DFT results

| Crystal | Symmetry | System | Theory | Remark | Result |
|---|---|---|---|---|---|
| magnesium zirconium antimonide (MgZrSb) | P4/nmm, No. 129 | - | MS-B86bl | - | density of states within about 0.2 eV of the Fermi level 0.311 states/eV per atom |
| Sb3Ga2PAs4 | Imm2, No. 44 | - | r2SCAN meta-GGA | - | calculated band gap 0.0 eV |
| AgBO2 | C2/c | - | r2SCAN+D3(BJ) | - | volume 12 Å³ per atom |
| Ca2MgB2O6 | C2/m | - | PET-OMat-S (machine-learned potential) | doubtful: the cell is unstable against strain in DFT | shear modulus (Hill average) 38.05 GPa; Young's modulus (Hill average) 102.1 GPa; Poisson's ratio (Hill average) 0.342; longitudinal speed of sound in a polycrystal 7.106 km/s; transverse speed of sound in a polycrystal 3.484 km/s; elastic Debye temperature 528.8 K |
| MgCuIn intermetallic | F-43m, No. 216 | - | PET-OMAD-S (machine-learned potential) | - | volume 20 Å³ per atom |
| indium aluminum oxide (InAlO3) | R3c, No. 161 | cell parameters taken from BiAlO3 | DD-RSH-CAM | - | calculated smallest direct gap 4.519 eV |
| Mo4S7Se | Cm, No. 8 | - | optPBE-vdW | - | electron effective mass 0.69 electron masses |
| In2C3N6 | R-3c, No. 167 | - | HSE06 hybrid DFT | - | calculated band gap 3.4 eV |